1. Fe5TaHf2B2 (space group No. 127): r2SCAN meta-GGA 5d orbital population per Hf atom (occupied states) 3.1, occupied Hf 5d band center relative to the Fermi level -2.73 eV, 5d orbital population per Ta atom (occupied states) 4.0, occupied Ta 5d band center relative to the Fermi level -2.81 eV, 3d orbital population per Fe atom (occupied states) 6.9, occupied Fe 3d band center relative to the Fermi level -1.92 eV